First-principles data

## HfTiO4 (space group Pmmm), -2% biaxial strain in the (001) plane
PET-MAD-S 1.6 (machine-learned potential) results
energy relative to the unstrained structure: 18.04 meV per atom
mean in-plane stress (negative in compression): -13.07 GPa